Simulation summary

| compound | space group | theory | G [GPa] | Young's modulus of elasticity [GPa] |
|---|---|---|---|---|
| TaNi2Te2 | Pnma | r2SCAN+rVV10 | 28 | 72 |
| Ca9H18TeO17 | Cm, No. 8 | r2SCAN+rVV10 | 15 | 38 |
| Mg2KCs11Ge16 | P21, No. 4 | DFT-r2SCAN | 5 | 14 |
| AlZn2Pt5Si7 | R3m, No. 160 | DFT-r2SCAN | 23 | 66 |
| Ir5OsRuW5 | P2/m, No. 10 | DFT-r2SCAN | 203 | 513 |
| LuNiSn | Pnma | DFT-r2SCAN | 47 | 122 |
| Pd2BiTe2 | P63/mmc, No. 194 | DFT-r2SCAN | 16 | 43 |
| ZrTa2O7 | Cm | DFT-r2SCAN | 64 | 173 |
| NbTaO5 | Pnma, No. 62 | DFT-r2SCAN | 42 | 112 |
| Ni2HfY | Amm2, No. 38 | DFT-r2SCAN | 33 | 90 |
| AuInO2 | P63/mmc | DFT-r2SCAN | 36 | 99 |
| Sc3Sb2Se | Immm, No. 71 | r2SCAN+rVV10 | 48 | 118 |
| Mo2Zr3N6 | P-6m2, No. 187 | DFT-r2SCAN | 132 | 343 |
| Ag2ZnSiSe4 | I-4 | DFT-r2SCAN | 16 | 44 |
| ThLa2RbSb2Te2 | R-3m, No. 166 | r2SCAN+rVV10 | 24 | 60 |
| ZnBaS2 | Pnma, No. 62 | DFT-r2SCAN | 27 | 70 |
| Ga2TaTi2C2 | P-3m1, No. 164 | DFT-r2SCAN | 74.3 | 192 |
| Nb2CBi | P-3m1 | DFT-r2SCAN | 40 | 100 |
| Al3Cu2Ni2Si | Pn-3m, No. 224 | DFT-r2SCAN | 54 | 146 |
| Hf18Te17 | P4mm, No. 99 | r2SCAN+D3 | 29 | 72 |
| ZrCeC2 | R-3m, No. 166 | DFT-r2SCAN | 105 | 263 |
| In6CuNi2 | I4/mcm, No. 140 | DFT-r2SCAN | 24 | 65 |
| MgZnAlO2(BO3) | Pmc21 | DFT-r2SCAN | 90 | 234 |
| Ir2Os | Immm, No. 71 | DFT-r2SCAN | 267 | 653 |